Calculated properties

| Compound | Space group | Functional | Mean Bader charge (Pd) [e] | Mean Bader charge (Cu) [e] | Mean Bader charge (Sn) [e] |
|---|---|---|---|---|---|
| Sn2CuPd9 | #123 | r2SCAN | -0.23 | 0.30 | 0.89 |